Calculated properties

TiSi in Pnma, #62, Ge impurity, element-rich limits at μi = μi(pure element) or where a vacancy formation energy reaches zero, other compounds neglected / r2SCAN meta-GGA (remark: not checked against measurements) / Q_int (equilibrium, Ti-rich, from the most stable site): 7.45 eV / Q_int (equilibrium, Si-rich, from the most stable site): 5.84 eV
an O vacancy near the interface of HfO2/SiO2 on Si(110), 0.8 Å into the amorphous SiO2 from interface 1, the upper (110) face of Si against SiO2, at a site bonded to 2 Si / HSE06 hybrid DFT (remark: one site in one model; this method missed its lab check) / +1/0 trap level above the silicon valence band edge: 0.11 eV / Ec − E(+1/0), Si: 1.01 eV / ε(+1/0) − E_VBM, a-SiO2: 3.68 eV / EC − Et (+1/0, a-SiO2): 3.80 eV / ε(+1/0) − E_VBM, a-HfO2: 2.96 eV / EC − Et (+1/0, a-HfO2): 2.59 eV
Hf(NMe2)4 adsorbed on β-Si3N4(0001) with 6.0 Si-H and 6.0 NH per nm², molecular adsorbate, areal density 0.67 nm⁻² / r2SCAN+rVV10 / shortest Hf(adsorbate)-N(surface) bond length: 3.13 Å / largest adsorption-induced change in Hf-N bond length: 0.032 Å / largest adsorption-induced change in C-N bond length: 0.011 Å / largest adsorption-induced change in C-H bond length: -0.010 Å
ZnTe in F-43m, #216, Cd substituting for Zn at an undissociated screw dislocation, 1/2⟨110⟩ Burgers vector, ⟨110⟩ line direction, most stable core configuration found, defect spacing 17.3 Å along the line / r2SCAN meta-GGA (remark: this method missed its lab check in Si) / Eb to the dislocation (Eb > 0 attractive), EF − E_VBM = 0.12 eV: 0.21 eV / Eb to the dislocation (Eb > 0 attractive), EF − E_VBM = 1.45 eV: 0.21 eV
amorphous form of In2O3, In atom (bonded to 5 O at 2.06 to 2.26 Å), defect-free quenched configuration #6 / r2SCAN with semicore states (remark: such values missed their lab check, which had only other elements; a learned potential made the glass) / nuclear quadrupole interaction constant C_Q(¹¹⁵In): 103 MHz
otherwise H-saturated Si(110) surface, band of the rock of GeH3 bonded to Si (mixed with the motion of the slab's own bonds; 2 modes per cell) at the reacting site after the step Ge2H6(g) → GeH3* + GeH3* (at two bonded surface atoms (bare Si and bare Ge)), cell area 1.3 nm² / rev-vdW-DF2 (remark: not checked against measurements; the product may have lower forms) / IIR per cell (E ⊥ surface): 1.5 km/mol
the aqueous cleavage of the Ge-Ge bond of GeH(GeH3)2-GeH3 (a cluster model of germanium) by F⁻ with NH4⁺, 3 further explicit waters, etchant at 1 mol/L, its parts already together, an alternative to the lowest path found, direct path with no adduct / r2SCAN-D4/SMD//B3LYP-D4 (remark: this method missed its lab check; a structure keeps a stray imaginary mode; ωB97M-V's barriers for Ge and SiGe are far above those from measured etch rates) / Gibbs energy of activation at 25 °C taken as the largest increase from the reactants or any preceding minimum: 156.6 kJ/mol
amorphous multicomponent oxide with In, Ga and Zn cations in a mole ratio of 2:1:1, Ga atom (with a share of the trapped electrons; neighbours O at 1.85, 1.90 and 1.94 Å; nearest metal In at 2.61 Å; 1.68 Å from the defect) at an O vacancy (charge 0; the missing O was bonded to 1 In and 2 Ga; nearest metals In at 1.6 Å, Ga at 1.7 Å, Ga at 2.2 Å, Zn at 3.4 Å and Zn at 3.5 Å) / LAK on r2SCAN geometries (remark: such values missed their lab check; a learned potential made the glass) / ⁷¹Ga NMR quadrupolar coupling parameter C_Q: -22.3 MHz / EFG asymmetry parameter η: 0.57
substitutional nitrogen impurity (N_O) in an amorphous oxide of In and Ga in the atomic ratio 1:5, O site, pre-defect bonds 1.86/1.89 Å to Ga and 2.08 Å to In, EF = EC, vs. ½N2 and ½O2 / DD-PBE0 (remark: a learned potential made the glass; not checked against measurements, and a related check on crystals missed; one site in one model) / energy required to form the defect in charge state -1: 3.08 eV
amorphous In-Ga-Zn oxide (In:Ga:Zn = 1:1:4), O atom (bonded to 1 In and 2 Zn; to 1 In and 3 Zn without the defect; 1.87 Å from the defect) at an O vacancy (charge +2; the missing O was bonded to 1 In and 3 Zn; nearest metals Zn at 1.8 Å, Zn at 2.0 Å, Zn at 2.2 Å, In at 2.4 Å and Ga at 3.5 Å) / HSE06 on r2SCAN geometries (remark: such values missed their lab check; a learned potential made the glass) / ¹⁷O NMR quadrupolar coupling parameter C_Q: 5.78 MHz
reaction of the HF2⁻ anion with TaO(OH)2–OTaO(OH)2 (model compound for Ta2O5) that cleaves the Ta–O linkage in water, etchant at 1 mol/L, no additional explicit waters, path with prior binding of the new group to the metal / ωB97M-V/SMD//B3LYP-D4 (remark: this method missed its lab check; the change with temperature is unreliable; rough, as its top isn't a saddle; the metal has fewer neighbors than in many solids, so may react far more easily than its film; the metal may hold too few waters; with so few waters the barrier may be far off; ωB97M-V's barriers on metals are below measured ones; forms with a further bridge, which can be much lower, were left out) / Gibbs energy of activation at 80 °C taken as the largest increase from the reactants or any preceding minimum: 52.2 kJ/mol / base-10 logarithm of the per-bond Eyring rate in s⁻¹ at 80 °C and an etchant concentration of 1 mol L⁻¹: 5.1
amorphous InGaZnO4 (cooled at 3 K/ps), H atom (neighbours Ga at 1.68 Å (which has 3 O), Ga at 1.98 Å (3 O); nearest O at 2.64 and 2.79 Å) at an O vacancy holding one H (charge 0; as H on metal; the missing O was bonded to 1 In and 2 Ga; nearest metals Ga at 1.8 Å, Ga at 2.2 Å, In at 2.4 Å, In at 3.2 Å and In at 3.7 Å) / HSE06 on r2SCAN geometries (remark: not checked against measurements; a learned potential made the glass; it may ionize in a larger cell; this form is never the stable one in HSE06) / ¹H isotropic hyperfine parameter a: 8.3 MHz / A_min(¹H) (hyperfine principal value of smallest magnitude): 6.9 MHz / second-strongest principal hyperfine coupling to the hydrogen-1 nucleus: 7.2 MHz / strongest principal hyperfine coupling to the hydrogen-1 nucleus: 10.7 MHz
In-Zn-O in the amorphous phase (In:Zn at. ratio 2:1), Zn atom (bonded to 4 O; 2.02 Å from the defect) at an O vacancy (charge +2; the missing O was bonded to 1 In and 3 Zn; nearest metals Zn at 1.8 Å, Zn at 2.0 Å, In at 2.7 Å, Zn at 2.7 Å and In at 3.3 Å) / r2SCAN meta-GGA (remark: such values missed their lab check; a learned potential made the glass) / C_Q (e²qQ/h) of ⁶⁷Zn: 26.8 MHz / EFG asymmetry parameter η: 0.37
amorphous In-Ga oxide (In:Ga = 2:1), In atom (with a share of the trapped electrons; neighbours O at 2.09, 2.14, 2.22 and 2.40 Å; nearest metal In at 2.76 Å; 2.55 Å from the defect) at interstitial H (charge -1; as a hydroxyl; nearest metals Ga at 2.5 Å, In at 2.5 Å, In at 2.9 Å, In at 2.9 Å and Ga at 2.9 Å) / r2SCAN meta-GGA (remark: such values missed their lab check, which had only other elements; a learned potential made the glass; metals trap two of the electrons, and in HSE06 such forms are almost never as stable as charge +1; includes a lasting rearrangement of the glass) / nuclear quadrupole interaction constant C_Q(¹¹⁵In): 345 MHz / EFG asymmetry parameter η: 0.60
wurtzite GaN in P63mc, interstitial N next to interstitial N, charge +1, C1 symmetry, local vibrational mode: the 4th highest of 7 / r2SCAN meta-GGA (remark: may lie within the host's longitudinal optical band) / fraction of the mode's kinetic energy on an N atom 1.40 Å from the defect N (larger fraction of 2 such atoms): 0.53 / fraction of the mode's kinetic energy on an N atom 1.40 Å from the defect N (smaller fraction of 2 such atoms): 0.17 / proportion of the vibrational mode's kinetic energy carried by one atom of the defect's nitrogen pair: 0.11 / fraction of the mode's kinetic energy on the other of the two defect N atoms: 0.07
O vacancy next to 2 substitutional N on 2 neighboring O sites, near the interface of amorphous ZrO2 on amorphous Al2O3, distance from interface 1 into the amorphous Al2O3: 0.1 Å / HISS (remark: one site in one model; a metastable level in HSE06; involves a charge at which two N have bonded as N2 or its anion; a nearby site is lower; a lower state of another sort isn't counted; includes a wider rearrangement of the stack; an unsure charge correction; the same calculation in HSE06 missed its lab check) / ε(+6/+5) − E_VBM, a-ZrO2: 2.79 eV
(111) surface of germanium with every outermost atom terminated by a single hydrogen atom, etch step (*Ge)GeH2F + HF(g) → *GeH + GeH2F2(g) (HF breaking the last Ge-Ge back bond), 1.25 nm² surface cell / HSE06-D3(BJ)//r2SCAN+rVV10 (remark: its k-points omit Γ, so the gap may be too wide) / bottom of the slab's unoccupied states relative to vacuum at the end of the step, with any evolved gas removed: -3.05 eV
interstitial Ga near the interface of amorphous Al2O3 on amorphous InGaZn4O7, 4.6 Å into the amorphous Al2O3 from interface 2, bonded to 4 O at charge +3, bonded to 1 O at charge +1 / HSE06 hybrid DFT (remark: one site in one model; shallow levels aren't counted; includes a wider rearrangement of the stack; the defect moves or rebonds away from this site; its depth differs with its charge) / stable charge state across the a-InGaZn4O7 band gap: 3 e
Ru48Ta12C40 with an amorphous structure, melt-quench model / DFT (PBEsol) (remark: some light atoms bonded to each other; a learned potential made the glass) / N(EF): 0.56 states/(eV atom)
3C-SiC in F-43m, Sc on Si's site, net spin 0 μB at charge +1 and 1 μB at charge 0 / HISS (remark: the spin is unsure; may be a broken-symmetry spin state; this method missed its lab check) / (+1/0) donor level above the valence band: 0.27 eV / (+1/0) donor level below the conduction band: 2.49 eV
the reaction CH3OH* → CH2OH* + H* on Mo(110) precovered with 2.3 (EtCp) per nm², 1.75 nm² cell / RPBE//rev-vdW-DF2 / reverse activation barrier from the separately adsorbed products: 0.85 eV
monoclinic ZrO2 in P2_1/c, #14, Mg–C complex (Mg_Zr–C_O), charge -1, spin 1/2, on the O site with 3 Zr at a mean 2.09 Å, about C1 symmetry, nucleus: O with 1 C at 1.40 Å, 1 Mg at 2.05 Å and 2 Zr at 2.12 to 2.53 Å, 1.4 Å from the atom with the most spin / DD-PBE0 on HSE06 geometries (remark: this charge is never the stable one) / isotropic hyperfine interaction with the oxygen-17 nucleus: -13.6 MHz / anisotropic ¹⁷O hyperfine coupling constant b (A∥ = a + 2b): -22.8 MHz / CQ(¹⁷O): -6.28 MHz / spin density integrated over the atom's Voronoi cell: 0.134 electrons
hydroxylated monoclinic HfO2(-111), with 2.3 terminal OH and 2.3 bridging OH per nm², band of the skeletal bend at C bonded to C and two O (mixed with the skeletal bend at C bonded to C and three F; one mode per cell) at the reacting site after the step OH* + CF3COOH → O2CCF3* + H2O, 1.3 nm² cell / r2SCAN+rVV10 (remark: such values missed their lab check in r2SCAN+rVV10; the product may have lower forms) / ν̃_harm: 800 cm-1 / harmonic wavenumber with deuterium substituted for hydrogen: 798 cm-1
oxygen interstitial (O_i) in a-In-Ga-Zn-O with In:Ga:Zn = 5:1:3, charge -2, as an oxide ion, with O bonded to Zn at 1.93 Å, In at 2.06 Å, In at 2.10 Å / r2SCAN meta-GGA (remark: a learned potential made the glass) / highest harmonic LVM wavenumber of the defect in a rigid host: 593 cm-1 / atoms-in-molecules (AIM) charge on that oxygen atom: -1.28 e
(0001) LaF3 surface, ligand transfer F* + BCl3 → Cl* + BFCl2, which hands Cl to a top La atom (originally bonded to 9 F; already with 2 Cl in place of as many F), 1.33 nm² surface cell / HSE06-D3(BJ)//r2SCAN+rVV10 (remark: not checked against measurements; other bonds change too) / reaction energy from the most stable bound state found to the separated products: 1.25 eV
BN in F-43m, Cu on B's site, net spin 3 μB at charge +1 and 2 μB at charge 0 / HISS (remark: such values missed their lab check) / vertical emission energy for radiative electron capture at charge state +1: 5.32 eV / vertical defect-to-conduction-band transition energy, initial charge 0: 6.13 eV / vertical emission energy for recombination of a valence band hole with the defect in charge state 0: 0.52 eV / Franck-Condon photoionization energy for hole release from charge +1: 1.33 eV
zinc blende GaAs in F-43m, #216, vacancy–Zn complex (Va_Ga–Zn_Ga), total magnetization (μB): 2 for q = 0, 1 for q = -1 / HISS (remark: the same atoms are lower as another defect; it has rearranged away from the named sites; one vibration describes it poorly; from an extrapolated curve; such barriers missed their lab check, and real ones can be far lower) / classical hole capture barrier at charge -1 from the configuration coordinate diagram: 0.07 eV
isolated Fe atom on Ru(0001) precovered with 1 ML of fcc-site H / transition-state theory on rev-vdW-DF2 with r2SCAN+rVV10's prefactor (remark: the same calculation in r2SCAN+rVV10 missed its lab check on barriers) / single-path hopping rate in the most favourable direction at 25 °C: 150000 s⁻¹ / single-path hopping rate in the most favourable direction at 100 °C: 4.6e+06 s⁻¹ / single-path hopping rate in the most favourable direction at 250 °C: 2.3e+08 s⁻¹ / single-path hopping rate in the most favourable direction at 400 °C: 2e+09 s⁻¹
Ga-Zn-O in the amorphous phase (Ga:Zn at. ratio 1:2), Ga atom (bonded to 4 O at 1.86 to 1.89 Å), defect-free quenched configuration #3 / LAK on r2SCAN geometries (remark: such values missed their lab check; a learned potential made the glass) / ⁷¹Ga NMR quadrupolar coupling parameter C_Q: -3.9 MHz
Au in Fm-3m, #225, B_i diffusion / r2SCAN meta-GGA (remark: this method missed its lab check on diffusivities) / Em (3D diffusion, without ZPE): 0.63 eV / migration energy for three-dimensional diffusion including zero-point energy: 0.61 eV
ZrN in Fm-3m, #225, under (110)[001] shear, all other stress components relaxed / r2SCAN meta-GGA / strain energy at 1.4% shear strain: 0.9 meV atom⁻¹ / strain energy at 3.5% shear strain: 5.9 meV atom⁻¹ / strain energy at 7% shear strain: 23.6 meV atom⁻¹ / strain energy at 10.5% shear strain: 54.1 meV atom⁻¹ / strain energy at 14% shear strain: 98.0 meV atom⁻¹ / strain energy at 17.5% shear strain: 155.3 meV atom⁻¹
gaseous AlH2(NEtMe), name: (ethylmethylamido)dihydridoaluminium / binary-encounter-Bethe (BEB) theory on G0W0 levels//ωB97X-D3(BJ) (remark: not checked against measurements) / total EI cross section (10 eV): 0.199 Å² / total EI cross section (12 eV): 0.685 Å² / total EI cross section (15 eV): 2.36 Å² / total EI cross section (20 eV): 6.01 Å² / total EI cross section (30 eV): 11.0 Å² / total EI cross section (50 eV): 14.8 Å²